Simulation summary

BeSnP$_{2}$ in I$\bar{4}$2d by PBEsol, with HSE06's band energies => acoustic phonons' share of the holes' resistance, to the nearest 5% 10 %, momentum relaxation time of holes 99 fs, hole mobility along c, where the crystal is tetragonal, trigonal or hexagonal 370 cm²/(V s), hole mobility from full matrix elements, along the best axis 440 cm²/(V s), size of the Seebeck coefficient with 10¹⁸ holes per cm³, by that model 380 μV/K, holes' density-of-states mass on HSE06's bands 0.46 mₑ
BaHoAgSe$_{3}$ in Cmcm by PBEsol, with HSE06's band energies => acoustic phonons' share of the holes' resistance, to the nearest 5% 0.00 %, momentum relaxation time of holes 12 fs, hole mobility from full matrix elements, along the best axis 57 cm²/(V s), size of the Seebeck coefficient with 10¹⁸ holes per cm³, by that model 430 μV/K, holes' density-of-states mass on HSE06's bands 0.63 mₑ, weighted hole mobility, the mobility times the density-of-states mass to the power 3/2 17 cm²/(V s)
Si$_{2}$S$_{3}$ in Pnma by PBEsol, with HSE06's band energies => acoustic phonons' share of the holes' resistance, to the nearest 5% 35 %, momentum relaxation time of holes 23 fs, hole mobility from full matrix elements, along the best axis 93 cm²/(V s), size of the Seebeck coefficient with 10¹⁸ holes per cm³, by that model 460 μV/K, holes' density-of-states mass on HSE06's bands 1.26 mₑ, weighted hole mobility, the mobility times the density-of-states mass to the power 3/2 83 cm²/(V s)
CaSc$_{2}$Se$_{4}$ in Fd$\bar{3}$m by PBEsol, with HSE06's band energies => acoustic phonons' share of the holes' resistance, to the nearest 5% 5 %, momentum relaxation time of holes 8 fs, hole mobility from full matrix elements, along the best axis 8 cm²/(V s), size of the Seebeck coefficient with 10¹⁸ holes per cm³, by that model 580 μV/K, holes' density-of-states mass on HSE06's bands 2.73 mₑ, weighted hole mobility 38 cm²/(V s)
CdAlSbTe in R3m by PBEsol, with HSE06's band energies => acoustic phonons' share of the holes' resistance, to the nearest 5% 5 %, momentum relaxation time of holes 69 fs, hole mobility along c, where the crystal is tetragonal, trigonal or hexagonal 140 cm²/(V s), hole mobility from full matrix elements, along the best axis 430 cm²/(V s), size of the Seebeck coefficient with 10¹⁸ holes per cm³, by that model 330 μV/K, holes' density-of-states mass on HSE06's bands 0.35 mₑ
dialuminum tritelluride in Cc by PBEsol, with HSE06's band energies => acoustic phonons' share of the holes' resistance, to the nearest 5% 10 %, momentum relaxation time of holes 17 fs, hole mobility from full matrix elements, along the best axis 80 cm²/(V s), size of the Seebeck coefficient with 10¹⁸ holes per cm³, by that model 440 μV/K, holes' density-of-states mass on HSE06's bands 0.88 mₑ, weighted hole mobility, the mobility times the density-of-states mass to the power 3/2 37 cm²/(V s)
Mg$_{2}$Al$_{2}$Te$_{2}$Se$_{3}$ in P$\bar{3}$m1 by PBEsol, with HSE06's band energies => acoustic phonons' share of the holes' resistance, to the nearest 5% 0.00 %, momentum relaxation time of holes 11 fs, hole mobility along c, where the crystal is tetragonal, trigonal or hexagonal 1 cm²/(V s), hole mobility from full matrix elements, along the best axis 29 cm²/(V s), size of the Seebeck coefficient with 10¹⁸ holes per cm³, by that model 420 μV/K, holes' density-of-states mass on HSE06's bands 0.96 mₑ
ordered CuAlTe$_{1.5}$S$_{0.5}$ in C2 by PBEsol, with HSE06's band energies => acoustic phonons' share of the holes' resistance, to the nearest 5% 5 %, momentum relaxation time of holes 85 fs, hole mobility from full matrix elements, along the best axis 470 cm²/(V s), size of the Seebeck coefficient with 10¹⁸ holes per cm³, by that model 370 μV/K, holes' density-of-states mass on HSE06's bands 0.52 mₑ, weighted hole mobility, the mobility times the density-of-states mass to the power 3/2 110 cm²/(V s)